{"compound": "amorphous gallium zinc oxide with an atomic Ga:Zn ratio of 1:1", "system": "Zn atom (bonded to 4 O; 2.94 Å from the defect) at interstitial H (charge +1; as a hydroxyl; nearest metals Ga at 2.4 Å, Ga at 2.5 Å, Ga at 2.6 Å, Zn at 2.9 Å and Zn at 3.1 Å)", "method": "LAK on r²SCAN geometries", "remark": "such values missed their lab check; a learned potential made the glass; includes a lasting rearrangement of the glass", "zinc-67 quadrupolar coupling C_Q [MHz]": 13.6}